DFT results

With PBE+D3(BJ), we obtain for TaMoSe4 (space group C2/m) (remark: doubtful) a DOS within ~0.4 eV of EF of 0.478 states/eV per atom. Calculations on Si_Al in intermetallic PtCuAl4 (space group No. 97) (1 out of 16) with PBE yield a DOS within ~0.4 eV of EF of 0.348 states/eV per atom. Calculations on S_P (next to 3 Mo, 1 Ta and 2 W) in tantalum tungsten molybdenum phosphide (TaWMo2P4) (space group No. 38) (with 25% sulfur) with MS2 yield a DOS within ~0.4 eV of EF of 0.460 states/eV per atom. Calculations on B_C in 211 MAX phase Zr2AlC (1 out of 8) with TPSS yield a DOS within ~0.4 eV of EF of 0.430 states/eV per atom.